Calculated properties

LC-ωPBE-D3(BJ)/SMD//B3LYP-D4 predicts that Ge-Ge bond breaking by H$_{3}$PO$_{4}$ in aqueous germanium etching (cluster model Ge(GeH$_{3}$)(OH)$_{2}$-GeH$_{3}$) (microsolvated by 3 extra waters, 1 mol/L etchant, associative route) (remark: this method missed its lab check; in ωB97M-V/SMD it lies below a neighboring minimum, so is no barrier from that side) has a TS3 Gibbs energy vs. free reactants (2 H transfers, 25 °C) of 123.7 kJ/mol.
HSE06 ΔSCF on r2SCAN+rVV10 geometries gives a surface Zn atom (bonded to 3 O, and to Cl of the adsorbate; 0.8 Å below the adsorbate-free surface's top heavy atom) beside intact adsorbed AlMe2Cl on amorphous InGaZnO$_{4}$ surface with OH at an areal density of 6.9 nm⁻² (0.86 nm⁻² coverage) (remark: its lab check passed, but had no case like this; one small patch, and a learned potential made the glass; the surface is metastable, as it has a lower form; its calibration, in a metal, may not carry over; a bond of the surface opens) a Zn 2p3/2 core ionization energy (relative to the vacuum level of the surface with no adsorbate, calibrated using one experimental peak) of 1026.68 eV.
scalar-relativistic Hartree-Fock gives an isolated pair of neutral Cl and Te atoms (lowest electronic state found, spin-unrestricted) (remark: unlike r2SCAN's) a number of unpaired electrons (n$_{α}$ − n$_{β}$) at r = 0.45 Å of 3.
r2SCAN meta-GGA predicts that F on the O site (FO) in monoclinic ZrO$_{2}$ (charge +1, on the O site with 3 Zr at 2.05 to 2.16 Å, atom: Zr with 6 O at 2.05 to 2.24 Å and 1 F at 2.20 Å, 2.2 Å from the defect) has a QTAIM atomic charge of Zr in the ground state of 2.68 e and a change in Zr Bader charge relative to the perfect crystal of 0.02 e.
harmonic transition-state theory on rev-vdW-DF2 predicts that CH$_{3}$NH$_{2}$* → CH$_{3}$* + NH$_{2}$* on Al-terminated RuAl(100) (remark: this method missed its lab check on barriers) has a base-10 logarithm of the per-site reverse rate constant in s⁻¹ at 300 °C and unit coverages of -10.7 and a log10 of the reactive sticking coefficient at 300 °C of -8.6.
PBEsol on r2SCAN geometries predicts that an extra Rh atom in amorphous Ir45Ta55 (relaxed from the largest voids, mean over sites) (remark: not checked against measurements; a learned potential made the glass) has an E$_{sol}$ vs. bulk Rh of -0.52 eV and a saddle-point solution energy of the lowest-barrier hop vs. bulk Rh of 0.94 eV.
r2SCAN+rVV10//rev-vdW-DF2 predicts that SiI* → I* + Si* on Si-terminated tetragonal MoSi$_{2}$(112) (remark: the same calculation in rev-vdW-DF2 missed its lab check; the surface itself rearranges) has an energy barrier for the surface reaction from the adsorbed initial state of 0.11 eV.
r2SCAN meta-GGA predicts that a Zn atom (bonded to 4 O at 1.87 to 2.01 Å) in amorphous In-Ga-Zn oxide (In:Ga:Zn = 3:1:2) (defect-free, quenched sample 5) (remark: such values missed their lab check; a learned potential made the glass) has a nuclear quadrupole coupling constant C_Q of ⁶⁷Zn of -14.0 MHz and an electric field gradient asymmetry parameter of 0.38.